crystal & system & method & remark & result \\
\hline
gas-phase reaction HfCp2Cl2 + SiH3OH → Hf(OSiH3)CpCl2 + CpH & second reactant: a molecular model of a lone silanol, in its smallest model; surface modeled: silica & PBE0-D3(BJ)//ωB97X-D3(BJ) & not checked against measurements; part of the path wasn't followed, so the barrier may be higher & enthalpy barrier at 298 K with respect to the free reactants on the singlet potential energy surface 51.3 kJ/mol \\
gas-phase reaction Ir(EtCp)(cod) → IrH(cod) + cyclo[C(CHCH3)CHCHCHCH] & cod: 1,5-cyclooctadiene & rev-vdW-DF2//PBE0-D3(BJ) & the same calculation in ωB97M-V missed its lab check on main-group barriers; the saddle lies below the separated products & ΔH‡(298 K), single step 280.8 kJ/mol \\
the gas-phase reaction Hf(NHEt)(NMe2)3 → HfH(NMe2)3 + HN=CHMe & - & CCSD(T)//PBE0-D3(BJ) & not checked against measurements; the saddle lies below the separated products & one-step activation enthalpy at 298 K 158.8 kJ/mol \\
gas-phase reaction CH3CH2SH + SiCl(OSiH3)3 → HCl + Si(OSiH3)3(SCH2CH3) & second reactant: a molecular model of a chloride; surface modeled: silica & PBE0-D3(BJ)//ωB97X-D3(BJ) & not checked against measurements & enthalpy barrier at 298 K with respect to the free reactants on the singlet potential energy surface 88.3 kJ/mol \\